DFT results

We ran r²SCAN+rVV10 on KFeUSe<sub>3</sub> (Cmcm) and found that its plasma frequency ω<sub>p</sub> is 1.52 eV, its Fermi velocity v<sub>F</sub> (rms) is 2.74 ×10⁵ m/s, its λ × ρ<sub>0</sub> is 60.6 ×10⁻¹⁶ Ω m², its smallest principal plasma frequency is 0.17 eV, its largest intraband plasma frequency is 1.92 eV and its ρλ along the most favorable axis is 37.0 ×10⁻¹⁶ Ω m².
When Y<sub>4</sub>SnTe<sub>3</sub> (Cmmm) is calculated with r²SCAN+rVV10, the plasma frequency ω<sub>p</sub> is 4.06 eV, the Fermi velocity v<sub>F</sub> (rms) is 6.95 ×10⁵ m/s, the λ × ρ<sub>0</sub> is 21.6 ×10⁻¹⁶ Ω m², the smallest principal plasma frequency is 3.99 eV, the largest intraband plasma frequency is 4.16 eV and the ρλ along the most favorable axis is 21.1 ×10⁻¹⁶ Ω m².
When Y<sub>4</sub>SiCSb (Cmcm) is calculated with r2SCAN, the plasma frequency ω<sub>p</sub> is 2.39 eV, the Fermi velocity v<sub>F</sub> (rms) is 3.15 ×10⁵ m/s, the λ × ρ<sub>0</sub> is 29.2 ×10⁻¹⁶ Ω m², the smallest principal plasma frequency is 2.29 eV, the largest intraband plasma frequency is 2.47 eV and the ρλ along the most favorable axis is 27.9 ×10⁻¹⁶ Ω m².
When ScRh<sub>2</sub>P<sub>2</sub> (I4/mmm) is calculated with r2SCAN, the plasma frequency ω<sub>p</sub> is 4.26 eV, the Fermi velocity v<sub>F</sub> (rms) is 4.97 ×10⁵ m/s, the λ × ρ<sub>0</sub> is 15.3 ×10⁻¹⁶ Ω m², the smallest principal plasma frequency is 2.88 eV, the largest intraband plasma frequency is 6.15 eV and the ρλ along the most favorable axis is 7.57 ×10⁻¹⁶ Ω m².
We ran r2SCAN on Ba2Sr2Pt (P4/mmm) and found that its plasma frequency ω<sub>p</sub> is 2.63 eV, its Fermi velocity v<sub>F</sub> (rms) is 4.28 ×10⁵ m/s, its λ × ρ<sub>0</sub> is 32.2 ×10⁻¹⁶ Ω m², its smallest principal plasma frequency is 2.56 eV, its largest intraband plasma frequency is 2.66 eV and its ρλ along the most favorable axis is 31.0 ×10⁻¹⁶ Ω m².
We ran r2SCAN on K<sub>2</sub>LuIrO<sub>6</sub> (Fm-3m) and found that its plasma frequency ω<sub>p</sub> is 1.61 eV, its Fermi velocity v<sub>F</sub> (rms) is 1.65 ×10⁵ m/s and its λ × ρ<sub>0</sub> is 33.2 ×10⁻¹⁶ Ω m².
When LaNi2Zn4 (P42/mnm) is calculated with r2SCAN, the plasma frequency ω<sub>p</sub> is 4.39 eV, the Fermi velocity v<sub>F</sub> (rms) is 5.01 ×10⁵ m/s, the λ × ρ<sub>0</sub> is 13.7 ×10⁻¹⁶ Ω m², the smallest principal plasma frequency is 3.87 eV, the largest intraband plasma frequency is 5.29 eV and the ρλ along the most favorable axis is 9.84 ×10⁻¹⁶ Ω m².
When Y<sub>2</sub>AuSn<sub>3</sub> (Fmmm) is calculated with r2SCAN, the plasma frequency ω<sub>p</sub> is 3.29 eV, the Fermi velocity v<sub>F</sub> (rms) is 5.07 ×10⁵ m/s, the λ × ρ<sub>0</sub> is 25.6 ×10⁻¹⁶ Ω m², the smallest principal plasma frequency is 2.54 eV, the largest intraband plasma frequency is 4.32 eV and the ρλ along the most favorable axis is 16.7 ×10⁻¹⁶ Ω m².
When Mn<sub>5</sub>B<sub>2</sub>As (I4/mcm) is calculated with r2SCAN, the plasma frequency ω<sub>p</sub> is 2.73 eV, the Fermi velocity v<sub>F</sub> (rms) is 2.25 ×10⁵ m/s, the λ × ρ<sub>0</sub> is 16.3 ×10⁻¹⁶ Ω m², the smallest principal plasma frequency is 2.58 eV, the largest intraband plasma frequency is 3.01 eV and the ρλ along the most favorable axis is 14.1 ×10⁻¹⁶ Ω m².
When Rh<sub>2</sub>In (Pnma) is calculated with r2SCAN, the plasma frequency ω<sub>p</sub> is 3.33 eV, the Fermi velocity v<sub>F</sub> (rms) is 2.71 ×10⁵ m/s, the λ × ρ<sub>0</sub> is 13.2 ×10⁻¹⁶ Ω m², the smallest principal plasma frequency is 2.91 eV, the largest intraband plasma frequency is 3.60 eV and the ρλ along the most favorable axis is 11.5 ×10⁻¹⁶ Ω m².
We ran r2SCAN on MnZr<sub>4</sub>S<sub>8</sub> (R-3m) and found that its plasma frequency ω<sub>p</sub> is 2.26 eV, its Fermi velocity v<sub>F</sub> (rms) is 3.65 ×10⁵ m/s, its λ × ρ<sub>0</sub> is 37.5 ×10⁻¹⁶ Ω m², its smallest principal plasma frequency is 1.68 eV, its largest intraband plasma frequency is 2.51 eV and its ρλ along the most favorable axis is 31.6 ×10⁻¹⁶ Ω m².
We ran r2SCAN on ScNiRuAl (Pmmm) and found that its plasma frequency ω<sub>p</sub> is 3.05 eV, its Fermi velocity v<sub>F</sub> (rms) is 5.07 ×10⁵ m/s, its λ × ρ<sub>0</sub> is 28.2 ×10⁻¹⁶ Ω m², its smallest principal plasma frequency is 2.85 eV, its largest intraband plasma frequency is 3.28 eV and its ρλ along the most favorable axis is 24.8 ×10⁻¹⁶ Ω m².